Computed values

amorphous SiO2 with 4.1 OH per nm², reaction O-H* + CoCp(CO)2 → O-Co(CO)2* + CpH (CoCp(CO)2 = dicarbonyl(cyclopentadienyl)cobalt) at a full inhibitor layer of bis(dimethylamino)dimethylsilane (bound by SiMe2(NMe2)2 + H* → SiC4H12N* + C2H7N; 2.1 per nm²), less one molecule per cell,, 1.45 nm² cell
functional: r²SCAN+rVV10
remark: one patch of a glass that a learned potential made; the reference layer relaxed to a lower form; the slab has a lower form
interatomic distance between the reacting hydrogen and carbon atoms at the transition state: 1.36 angstrom
interatomic distance between the reacting cobalt and oxygen atoms at the transition state: 2.10 angstrom
interatomic distance between the reacting oxygen and hydrogen atoms at the transition state: 1.25 angstrom
shortest reacting Co–C distance at the TS (of 5): 2.00 angstrom
reacting Co-C distance at the transition state, longest of 5: 2.67 angstrom

bare TiN(100) surface, reaction [C6H5N]H* + InCp → [C6H5N]In* + CpH (InCp = (cyclopentadienyl)indium) at a full inhibitor layer of aniline (bound by aniline → C6H6N* + ½ H2; 4.5 per nm²), less one molecule per cell,, 1.78 nm² cell
functional: r²SCAN+rVV10
interatomic distance between the reacting hydrogen and carbon atoms at the transition state: 1.41 angstrom
interatomic distance between the reacting indium and nitrogen atoms at the transition state: 2.33 angstrom
interatomic distance between the reacting nitrogen and hydrogen atoms at the transition state: 1.36 angstrom
shortest reacting In–C distance at the TS (of 5): 2.51 angstrom
reacting In-C distance at the transition state, longest of 5: 4.05 angstrom

amorphous HfO2 with 6.7 OH per nm², reaction O-H* + LaCp3 → O-La(C5H5)2* + CpH (LaCp3 = tris(cyclopentadienyl)lanthanum) at a full inhibitor layer of aniline (bound by aniline + OH* → C6H6N* + H2O; 4.2 per nm²), 1.19 nm² cell
functional: r²SCAN+rVV10
remark: a surface atom is drawn up, over an unknown barrier; an unconfirmed saddle; one patch of a glass that a learned potential made
interatomic distance between the reacting hydrogen and carbon atoms at the transition state: 1.32 angstrom
interatomic distance between the reacting lanthanum and oxygen atoms at the transition state: 2.78 angstrom
interatomic distance between the reacting oxygen and hydrogen atoms at the transition state: 1.35 angstrom
shortest reacting La–C distance at the TS (of 5): 2.93 angstrom
reacting La-C distance at the transition state, longest of 5: 3.24 angstrom